First-principles data

When Ir1 Nb1 P1 in P-62m is calculated with DFT-r2SCAN, the mean Bader basin volume (Nb) is 12.8 Å³, the mean Bader basin volume (Ir) is 17.1 Å³ and the mean Bader basin volume (P) is 13.6 Å³.
We ran DFT-r2SCAN on Zr2Be2Tl in Cmmm and found that its mean Bader basin volume (Zr) is 16.4 Å³, its mean Bader basin volume (Be) is 8.1 Å³ and its mean Bader basin volume (Tl) is 29.8 Å³.
We ran r²SCAN+rVV10 on Ba2 Br1 N1 in R-3m and found that its mean Bader basin volume (Ba) is 27.6 Å³, its mean Bader basin volume (N) is 21.7 Å³ and its mean Bader basin volume (Br) is 38.1 Å³.
When Hf7 P4 in C2/m is calculated with DFT-r2SCAN, the mean Bader basin volume (Hf) is 15.8 Å³ and the mean Bader basin volume (P) is 21.3 Å³.
When Al1 Ga6 in P4/nbm is calculated with DFT-r2SCAN, the mean Bader basin volume (Ga) is 19.2 Å³ and the mean Bader basin volume (Al) is 17.7 Å³.
We ran DFT-r2SCAN on Bi1 Rh1 Te1 in P213 and found that its mean Bader basin volume (Bi) is 24.9 Å³, its mean Bader basin volume (Rh) is 19.2 Å³ and its mean Bader basin volume (Te) is 26.7 Å³.
We ran r²SCAN+rVV10 on C6H5Cl2NaO4S in P21/c and found that its mean Bader basin volume (Na) is 8.7 Å³, its mean Bader basin volume (H) is 4.8 Å³, its mean Bader basin volume (C) is 10.6 Å³, its mean Bader basin volume (O) is 18.3 Å³, its mean Bader basin volume (S) is 5.0 Å³ and its mean Bader basin volume (Cl) is 29.9 Å³.
When Eu1 Ge2 Rh2 in I4/mmm is calculated with DFT-r2SCAN, the mean Bader basin volume (Eu) is 18.8 Å³, the mean Bader basin volume (Rh) is 18.9 Å³ and the mean Bader basin volume (Ge) is 17.5 Å³.